Task: estimate the DFT (r2SCAN) result for orthorhombic O6PbSrTiZr (space group Pmm2, #25) (remark: doubtful: the cell and its end members may not have kept one structure).
Answer: E_mix (ref. Pb2ZrTiO6 and Sr2ZrTiO6, both P4mm) 3.189 meV atom⁻¹